| Compound | Case | Functional | Remark | Atomic charge of Rh from Bader analysis [e] | net Bader charge of all ligands [e] | Rh atom outward displacement [angstrom] | Shortest rhodium–surface bond length [angstrom] | Number of bonds still linking the Rh atom to the surface |
|---|---|---|---|---|---|---|---|---|
| Rh(111) with an adatom | added Rh atom (originally bonded to 3 Rh) carrying 1 HCOO, 1.55 nm² cell | r2SCAN+rVV10 | its electronic state is in doubt; r2SCAN+rVV10's magnetism here may be an artefact | 0.28 | -0.59 | -0.12 | 2.42 | 3 |